DFT (PBEsol) predicts that interface diffusion of B along the Ir(111)‖3C-SiC(111) coincidence interface (Si-terminated 3C-SiC) (matched at 4:3 surface cells, rotated by 30°, SiC strained by 1.9% and 1.9%) (remark: the same calculation in r2SCAN missed its lab check; an idealized interface) has a migration barrier of the interstitial B (along [-101]) of 2.47 eV and a migration barrier of the interstitial B (along [1-21]) of 2.47 eV.